First-principles data

Q: What does r2SCAN meta-GGA give for Mg<sub>4</sub>Sn<sub>3</sub>GeAs<sub>8</sub> (space group P1, No. 1)?
A: The formation energy per atom is -0.4 eV atom⁻¹.

Q: What does DFT (PBEsol) give for CsICl<sub>6</sub> (space group R-3, No. 148)?
A: The formation energy per atom is -0.8 eV atom⁻¹.

Task: estimate the DFT (PBEsol) result for Pb<sub>5</sub>Si<sub>4</sub>C<sub>3</sub> (space group Pm, No. 6).
Answer: formation energy per atom 0.7 eV atom⁻¹

Q: What does r2SCAN meta-GGA give for Cu2TiF6 (space group P-31m)?
A: The formation energy per atom is -2.6 eV atom⁻¹.